α-quartz silicon dioxide (P3₂21, trigonal), Kᵢ, lowest-energy configuration for each charge state
functional: HSE06 hybrid DFT
remark: a doubtful state; not checked against measurements
transition level above valence band (+1/-1): 6.49 eV

a-InGaZnO₄ cooled at a rate of 3 × 10¹² K/s, O atom (neighbours Zn at 2.00 Å (which has 4 O), In at 2.02 Å (5 O), In at 2.11 Å (6 O); 2.62 Å from the defect) at an O vacancy holding two H (charge 0; as two H on metals; the missing O was bonded to 2 In and 1 Ga; nearest metals Ga at 1.9 Å, In at 2.0 Å, In at 2.5 Å, Zn at 3.1 Å and Ga at 3.4 Å)
functional: r2SCAN meta-GGA
remark: such values missed their lab check; a learned potential made the glass
quadrupole coupling C_Q of ¹⁷O: 5.83 MHz
field-gradient asymmetry η: 0.53

the gas-phase dissociative ionization e⁻ + Ni(allyl)2 → Ni(allyl)⁺ + allyl + 2 e⁻
functional: ωB97M-V//ωB97X-D3(BJ)
remark: not checked against measurements
thermochemical threshold energy at 0 K: 9.99 eV

polar orthorhombic ZrO₂(111) thin film (space group Pca2_1) with silicon-terminated NiSi₂(111) top and bottom electrodes shorted together, 6 cation planes thick, fluorite-type NiSi2 strained to fit the film, abrupt single-domain model, polarization counted from cubic fluorite, planes counted from the interface that the polarization points away from
functional: r²SCAN+rVV10
remark: not checked against measurements; the electrode is strained by up to 5.6%
out-of-plane polar cation-anion offset in cation plane 1: 0.16 Å
out-of-plane polar cation-anion offset in cation plane 2: 0.20 Å
out-of-plane polar cation-anion offset in cation plane 3: 0.19 Å
out-of-plane polar cation-anion offset in cation plane 4: 0.19 Å
out-of-plane polar cation-anion offset in cation plane 5: 0.19 Å
out-of-plane polar cation-anion offset in cation plane 6: 0.23 Å

Sc-substituted wurtzite GaN (41.7% cation-site substitution), cell and ions relaxed to zero stress, one Ga₂₈Sc₂₀N₄₈ SQS cell, single ferroelectric domain
functional: r²SCAN+rVV10
remark: not checked against measurements
elastic constant C11: 275 GPa
elastic constant C12: 143 GPa
elastic constant C13: 129 GPa
elastic constant C33: 201 GPa
elastic constant C44: 76 GPa

SiMe3Cl adsorbed on Co(0001), with a full layer of H in fcc hollows, undissociated, 1.19 molecules/nm²
functional: r²SCAN+rVV10
net Bader charge on the adsorbate: -0.01 e
work function change on adsorption: -0.45 eV
magnitude of the adsorbate's Hirshfeld spin moment: 0.00 μB

solid Ti(C14H25N2)2(NMe2)2 (C14H25N2 has SMILES CC(=NC1CCCCC1)[N-]C1CCCCC1), molecular crystal, space group P21, 2 formula units per primitive cell
functional: r²SCAN+rVV10//rev-vdW-DF2
remark: the same calculation in rev-vdW-DF2 missed its lab check on differences between like compounds
static sublimation energy (no vibrations): 175.7 kJ/mol
sublimation enthalpy at 298 K (estimated as the static energy minus 2RT): 170.7 kJ/mol

β-Si₃N₄(0001) with NH₂ and NH coverages of 6.0 and 6.0 nm⁻², band of the rock of NH2 bonded to Si (the higher in wavenumber of 2 such; 4 modes per cell) at the reacting site after the step N-H* + MoCl5 → N-MoCl4* + HCl, simulation cell of 1.5 nm²
functional: r²SCAN+rVV10
remark: such values missed their lab check in r2SCAN+rVV10; the product may have lower forms
harmonic wavenumber (intensity-weighted mean): 899 cm-1
harmonic wavenumber with D in place of H: 723 cm-1

amorphous In-Ga-Zn oxide (In:Ga:Zn = 5:1:3), O atom (bonded to 2 In, 1 Ga and 1 Zn; 3.92 Å from the defect) at interstitial H (charge -1; as a hydroxyl; nearest metals Zn at 2.4 Å, In at 2.6 Å, Zn at 2.6 Å, In at 2.7 Å and Zn at 2.9 Å)
functional: LAK on r²SCAN geometries
remark: such values missed their lab check; a learned potential made the glass; it may ionize in a larger cell; metals trap two of the electrons, and in HSE06 such forms are almost never as stable as charge +1; includes a lasting rearrangement of the glass
quadrupole coupling C_Q of ¹⁷O: -1.77 MHz

TaCl₅* + AlH₃* -> AlH₃Cl* + TaCl₄* on Al-terminated Al₃Ta (110)
functional: harmonic transition-state theory on RPBE//rev-vdW-DF2
log10 of the forward rate constant in s⁻¹ (200 °C, per site at unit coverages): 5.8
log10 of the forward rate constant in s⁻¹ (300 °C, per site at unit coverages): 7.0
log10 of the forward rate constant in s⁻¹ (400 °C, per site at unit coverages): 7.8

the reaction Ru(acac)3* + O* → Ru(acac)2* + CH3C(O)2CHC(CH3)O* on Ru(0001) precovered with 5.0 O per nm², 1.59 nm² cell, acac: acetylacetonate
functional: r²SCAN+rVV10//rev-vdW-DF2
remark: the same calculation in rev-vdW-DF2 missed its lab check on clean surfaces' barriers; the barrier may be far too high, as the path may not begin at the reactant's lowest pose; the barrier may be too low, as DFT didn't follow the whole path; DFT didn't follow the whole path
activation barrier from the separately adsorbed reactants: 1.92 eV

chlorinated monoclinic HfO₂(1̄11) bearing 2.3 terminal Cl nm⁻² and 6.9 bridging Cl nm⁻², etch step *HfCl3 + HF(g) → *HfCl3-F + H (on 1 O) (HF splitting its H-F bond), cell area 1.31 nm²
functional: ωB97M-V//r²SCAN+rVV10
remark: not checked against measurements; includes the strain of a crowded layer
adsorption energy before reaction (negative if bound): -0.34 eV
reaction energy (from the separated reactants to the product): 0.43 eV
energy of the same dissociation (from the separated reactants to its lowest product found, which may be bonded otherwise than in the equation): -0.52 eV

zincblende gallium(III) arsenide, O_As, uncharged, unpaired electrons: 1, O shifted off its ideal site, 1E20 defects per cm³
functional: PBEsol (partly with r²SCAN force constants) + T-matrix and Boltzmann transport
remark: the same calculation in r2SCAN missed its lab check; leaves out scattering by the defect's spin or reorientation; rough, as it relaxed to another structure than r2SCAN's; that move may be an artifact of one k-point
lattice thermal conductivity at 300 K (free paths limited by boundaries to 20 nm): 4.95 W/(m K)
lattice thermal conductivity at 300 K (free paths limited by boundaries to 100 nm): 9.59 W/(m K)
lattice thermal conductivity at 300 K (free paths limited by boundaries to 1000 nm): 16.6 W/(m K)

bare Cu(111), tetrakis(dimethylamido)zirconium adsorbed on a full inhibitor layer of acetylacetone (enol) (bound by Hacac → C5H7O2* + ½ H2; 2.7 per nm²), 1.48 nm² cell
functional: rev-vdW-DF2//r²SCAN+rVV10
remark: not checked against measurements
molecular adsorption energy (negative if bound): -0.61 eV

Si dangling bond back-bonded to one Ge, one O and one Si near the interface of HfO₂/SiO₂ on Si₀.₇₅Ge₀.₂₅(001) pseudomorphically strained to Si, 0.6 Å into the Si0.75Ge0.25 from interface 1, the upper (001) face of Si0.75Ge0.25 against SiO2, total charge 0, reaction: Si-H + NH3 → Si-NH2 + H2
functional: HSE06 + transition-state theory with a kT/h prefactor
remark: one path at one site in one model; an end point may not be fully relaxed; more than one step, with one saddle converged; the path dips below its end; the products have a lower arrangement; not checked against measurements
log10 of the zero-point-corrected reverse rate per second (at 125 °C): -0.6
log10 of the zero-point-corrected reverse rate per second (at 400 °C): 5.2

(2×1) phase of H-covered Si(001), reaction GaCl3(g) + H* → GaCl2* + HCl(g) (exchange with a surface group; the two bonds swap partners) at a surface Si atom, surface supercell of 2.36 nm²
functional: RPBE//r²SCAN+rVV10
remark: not checked against measurements
activation barrier (from the adsorbed state): 1.26 eV
transition-state energy (relative to the separated reactants): 1.39 eV
reverse barrier (from the adsorbed products): 0.79 eV
overall barrier (largest rise from any state to a later one, desorption included): 1.39 eV

half-monolayer (2×1) phase of O in triply coordinated sites on Mo(110), Al atom (bonded to 3 Cl, and to O of the surface) of intact adsorbed AlCl3, surface coverage 0.89 nm⁻²
functional: PBEsol ΔSCF on r²SCAN+rVV10 geometries
remark: its lab check passed, but had no case like this; its calibration, in a metal, may not carry over; at best metastable, as a reacted form is lower
core-level Al 2p3/2 binding energy (from the Fermi level, calibrated to one measured line): 74.82 eV

amorphous Al₂O₃ surface with an OH density of 7.2 nm⁻², MoCl5 adsorbed on a full inhibitor layer of acetic acid (bound by AcOH + OH* → C2H3O2* + H2O; 5.4 per nm²), supercell area of 1.11 nm²
functional: rev-vdW-DF2//r²SCAN+rVV10
remark: not checked against measurements; one patch of a glass that a learned potential made; the reference layer relaxed to a lower form; the slab has a lower form
molecular adsorption energy (negative if bound): -0.94 eV

reaction AlH(Cp)* → Al(Cp)* + H* on Al/Sc-terminated Al3Sc(111)
functional: harmonic transition-state theory on r²SCAN+rVV10//rev-vdW-DF2
remark: the same calculation in rev-vdW-DF2 missed its lab check on barriers
log10 of the forward rate constant in s⁻¹ (200 °C): 11.1
log10 of the forward rate constant in s⁻¹ (300 °C): 11.5
log10 of the forward rate constant in s⁻¹ (400 °C): 11.8
log10 of the backward rate constant in s⁻¹ (300 °C, per site at unit coverages): 9.2

the gas-phase insertion Zn(CH3)2 + SiCl2 → Zn(SiCl2CH3)(CH3)
functional: CCSD(T)//ωB97X-D3(BJ)
reaction enthalpy at 298 K: -180.1 kJ/mol

SiC (silicon carbide) (P6₃mc, hexagonal), P_Si at the (4,1) SF on (0001), 4H polytype, Zhdanov symbol read towards the Si-terminated face, charge state q = +1
functional: r²SCAN (VASP)
remark: not checked against measurements; uncertain by about 0.005 eV from the potential step across the fault
segregation energy (on the site nearest the fault plane, negative if bound, from the bulk's cubic site, from the side of the polar fault on which the guest's energy is lower): 0.101 eV
segregation energy (on the lowest site near the fault, negative if bound, from the bulk's cubic site, from the side of the polar fault on which the guest's energy is lower): -0.003 eV

gas-phase reaction GeMe3(NEt2) → GeMe3(NHEt) + C2H4
functional: ωB97M(2)//PBE0-D3(BJ)
remark: not checked against measurements
activation enthalpy at 298 K (one step): 259.5 kJ/mol

the gas-phase dissociative electron attachment e⁻ + ZnHBr → ZnH⁻ + Br
functional: r²SCAN-D4//ωB97X-D3(BJ)
remark: not checked against measurements
thermochemical threshold energy at 0 K: 3.33 eV

amorphous InGaZnO_x (In/Ga/Zn molar ratio 1/1/2), In atom (neighbours O at 2.06, 2.07, 2.10, 2.30 and 2.34 Å; nearest metal Ga at 3.08 Å; 5.64 Å from the defect) at an O vacancy (charge +1; the missing O was bonded to 1 In and 2 Zn; nearest metals Zn at 2.0 Å, Zn at 2.3 Å, In at 2.3 Å, Ga at 3.3 Å and Ga at 3.5 Å)
functional: r2SCAN meta-GGA
remark: not checked against measurements; a learned potential made the glass; it may ionize in a larger cell; this method's Ga and In couplings were 30 to 70% too small in two measured radicals; the isotropic part lacks core polarization; this form is never the stable one in HSE06
isotropic ¹¹⁵In hyperfine coupling: 153 MHz
principal ¹¹⁵In hyperfine value (smallest in size): 152 MHz
principal ¹¹⁵In hyperfine value (middle in size): 153 MHz
principal ¹¹⁵In hyperfine value (largest in size): 154 MHz